At the optB88-vdW level, In2AsSb (P3m1) (at 1.5 GPa) shows a mean atomic volume of 32 Å3/atom. According to PET-OMAD-S (machine-learned potential), Co3NiSi4 (cobalt nickel silicide) (R3, rhombohedral) (ε_biax = -1% in the (0001) plane) has a mean atomic volume of 11 Å3/atom. According to MACE-MPA-0 (machine-learned potential), Sn2Pb2SeTe3 (Pmmm, orthorhombic) has a mean atomic volume of 33 Å3/atom. According to GGA-PBEsol, Mg2CdO3 (magnesium cadmium oxide) (C2/m, monoclinic) has a shortest Cd–X distance (X in the first shell) of 2.272 angstrom and a longest center-to-vertex distance in the Cd coordination polyhedron of 2.329 angstrom. According to GGA-PBE, intermetallic Li3Pb (Fm-3m, cubic) (lattice fixed to that of Li3Ga) has a N(E) within ~0.2 eV of E_F of 0.286 states/eV per atom, an avg. Fermi velocity v_F of 8.999 10⁵ m/s, a Voigt–Reuss–Hill shear modulus of 23.51 GPa, a Hill-averaged Young's modulus of 60.22 GPa, a single-crystal elastic constant C11 of 58.89 GPa and a single-crystal elastic constant C12 of 39.24 GPa. At the EAM (force field) level, intermetallic WMo (Cmmm, orthorhombic) (uniaxial [001] strain of +1%) shows a ΔE vs. the undeformed cell of 1.791 meV atom⁻¹ and a σ (uniaxial, tension positive) of 3.628 GPa. According to PET-OMat-S+D3(BJ) (machine-learned potential), SnSi2O6 (C222) has a mean atomic volume of 16 Å3/atom. At the GGA-PBE level, RuSi (ruthenium silicide) (P2_13, cubic) (lattice fixed to that of CoSi) shows a bulk elastic modulus of 522 GPa.